With RPBE, we obtain for CdSe (cadmium selenide) [#216] (fully relaxed (111)[11-2] shear deformation) (remark: not checked against measurements; another distortion may set in much earlier) a shear strain (engineering) at peak stress of 52.5 %.
With RPBE, we obtain for Zr (zirconium) [#194] (fully relaxed (10-10)[-12-10] shear deformation) (remark: not checked against measurements) a shear strain (engineering) at peak stress of 7.8 %.
With r2SCAN, we obtain for GeTe (germanium telluride) [#160] (polar rhombohedral structure, shear along [10-11] on (01-1-1), other stresses fully relaxed) (remark: not checked against measurements; the functionals may not fail in the same way; the crystal gives way abruptly) a shear strain (engineering) at peak stress of 3.9 %.
Calculations on InP [P63mc] (wurtzite structure, in shear on (0001) along [2-1-10], other stresses relaxed) with r2SCAN (remark: not checked against measurements) yield a shear strain (engineering) at peak stress of 31.5 %.
Calculations on Os [P63/mmc] (in shear on (0001) along [2-1-10], other stresses relaxed) with PBEsol (remark: not checked against measurements; in r2SCAN an instability sets in before the peak) yield a shear strain (engineering) at peak stress of 15.4 %.
Calculations on BaF2 [Fm-3m] (fluorite-type structure, in shear on (001) along [100], other stresses relaxed) with r2SCAN (remark: not checked against measurements; in r2SCAN an instability sets in before the peak) yield a shear strain (engineering) at peak stress of 38.5 %.